DFT results

According to hybrid DFT (HSE06), the (110) Rh2Sn surface in Pnma (6.7 Å slab) has an electron work function of 4.36 eV.
According to BEEF-vdW, the (101) MoPt surface in P4/mmm (9.0 Å slab) has an electron work function of 5.18 eV.
At the optB88-vdW level, a (100)-oriented slab of Nb8V2Mo (thickness: approx. 8 Å, indexing: ordered cell, substitution: Ti for outermost V) shows an electron work function of 3.76 eV.
At the optB86b-vdW level, the (11-20) YScAu2Ga2 surface in P-3m1 (8.8 Å slab) shows an electron work function of 4.45 eV.